When the reaction CCHCHCHC* → CHCHCHC* + C* on Rh(111) precovered with 4.0 N per nm² (1.01 nm² cell) is calculated with rev-vdW-DF2 (remark: this method missed its lab check on clean surfaces' barriers), the transition-state energy relative to the adsorbed reactant is 1.76 eV and the transition-state destabilization relative to the clean surface, both energies referenced to the gas (positive = less stable) is 0.70 eV.